orthorhombic Co<sub>7</sub>Ti<sub>2</sub> (space group Fmmm) was studied in r2SCAN+rVV10 (remark: doubtful), where its density of states N(E) averaged over approximately E<sub>F</sub> ± 0.2 eV equals 0.878 states/eV per atom, its DOS spin polarization near E<sub>F</sub> equals -46.66 % and its maximum atom-resolved spin moment equals 1.819 Bohr magnetons.